According to r²SCAN, Ir$_3$Sn$_5$ (P2$_1$/c) has a mean atomic volume of 20.7 Å^3/atom.

At the r²SCAN level, SmYCo4 (F-43m) shows a mean atomic volume of 15.6 Å^3/atom.

According to rev-vdW-DF2, AsCa (P$\bar{6}$2m) has a computed energy band gap of 0.00 eV.

At the r2SCANh level, GaGePSr$_2$ (P2$_1$/m) shows a computed minimum direct band gap of 1.07 eV, a mass density of 4.07 g/cm^3 and an energy above the convex hull of competing phases of 35 meV per atom.

At the r²SCAN level, AlTb$_2$ (Pnma) (remark: 4f levels left out) shows a computed energy band gap of 0.00 eV.

According to HSE, Al$_4$CdSSb$_4$ (I$\bar{4}$) has a computed energy band gap of 1.62 eV.

According to r2SCANh, double perovskite Ba$_2$InO$_6$Sb (remark: without LO-TO splitting) has a highest Γ-point phonon frequency of 769 cm^-1.

According to r2SCANh, BaBiNO$_5$ (Cm) has a mean atomic volume of 16.5 Å^3/atom.

At the Boltzmann equation in the hybrid HSE06 level, Li$_4$MnO$_6$Pb (C2/c) (temperature: 300) shows a HSE06 average phonon linewidth-to-frequency ratio at 300 K of 8.5 %.

According to r2SCAN+U, BaCu$_2$O$_{10}$PtSr$_2$Y$_2$ (C2/m) has a max. atomic moment of 0.64 Bohr magnetons, a saturation magnetisation μ_0M_s of 0.00 T and an energy by which FM order is favored over the best competing order of -3 meV per magnetic atom.

According to r2SCAN+rVV10, CuGeInSe$_4$ (I$\bar{4}$) has a ΔH$_f$ of -0.44 eV atom⁻¹.

According to r2SCAN, for the best-conducting or the mean polarisation, AgSb$_3$Sn$_2$ (P$\bar{3}$m1) has an E$_{pl}$ of the lowest plasmon mode (best-conducting or average polarization) of 15.70 eV.

According to r2SCAN, from the optical spectrum, LiO$_4$Sc$_3$ (Pm$\bar{3}$m) has a free-carrier plasma frequency ω$_p$ of 5.62 eV.

At the Boltzmann equation in r2SCAN level, BaRh$_2$Si$_9$ (C2/c) shows a ratio of coherence conductivity κ$_c$ to total lattice thermal conductivity κ$_L$ at 300 K (BTE with the r2SCAN functional) of 3.42 %, a ratio of maximum to minimum directional lattice thermal conductivity at 300 K from the Boltzmann transport equation with the r2SCAN functional of 1.91, a lowest directional κ$_L$ at 300 K (r2SCAN, phonon BTE) of 3.78 W m⁻¹ K⁻¹, a mean fractional phonon linewidth ⟨Γ/ω⟩ at T = 300 K from r²SCAN of 0.8 % and a mean κ$_{lat}$ at T = 300 K obtained by solving the phonon Boltzmann equation with r2SCAN force constants of 5.76 W m⁻¹ K⁻¹.

According to BSE on r2SCAN, dichlorodifluoromethane (Fdd2) has a linear dichroism in C K-edge XAS of 21.32 Mb and a redshift of the first carbon K-edge peak from the conduction band onset by the Bethe-Salpeter equation of 5.2 eV.

According to r²SCAN, Fe$_6$TiV (P4/mmm) has a ΔH$_f$ of -0.12 eV atom⁻¹.